{"formula": "a-HfO2 (6.7 OH/nm²)", "case": "reaction [C6H5N]H* + Y(MeCp)3 → [C6H5N]Y(MeCp)2* + MeCpH (Y(MeCp)3 = tris(methylcyclopentadienyl)yttrium) at a full inhibitor layer of aniline (bound by aniline + OH* → C6H6N* + H2O; 4.2 per nm²), less one molecule per cell,, 1.19 nm² cell, gas at 10 Pa", "xc": "transition-state theory on HSE06-D3(BJ)//r²SCAN+rVV10", "remark": "not checked against measurements; an unconfirmed saddle; one patch of a glass that a learned potential made; with estimated vibrations", "Arrhenius activation energy at 250 °C, relative to the adsorbed state [eV]": 2.35, "log10 of the surface reaction rate constant relative to the adsorbed state, k in s⁻¹, T = 250 °C": -11.5, "base-10 logarithm of the reverse rate coefficient in s⁻¹ at 250 °C": 3.7, "log10 of the fraction of impinging molecules that react at 250 °C": -21.0}
{"formula": "bare Cu(111)", "case": "reaction HfCp(NMe2)3 → C11H22HfN3* + H* (by C-H scission; HfCp(NMe2)3 = (cyclopentadienyl)tris(dimethylamido)hafnium) at a full inhibitor layer of (dimethylamino)dimethyl(octyl)silane (bound by SiMe2(nOct)(NMe2) → SiC12H28N* + ½ H2; 1.3 per nm²), 1.48 nm² cell, gas at 10 Pa", "xc": "transition-state theory on r²SCAN+rVV10", "remark": "not checked against measurements; a product has no bond to the surface, and might desorb; assumes that the H is carried off; the inhibitors move aside, over an unknown barrier; with estimated vibrations", "base-10 logarithm of the per-site net rate in s⁻¹ at 150 °C, assuming no competing reactions": -9.5, "base-10 logarithm of the per-site net rate in s⁻¹ at 250 °C, assuming no competing reactions": -8.2, "base-10 logarithm of the per-site net rate in s⁻¹ at 350 °C, assuming no competing reactions": -7.3}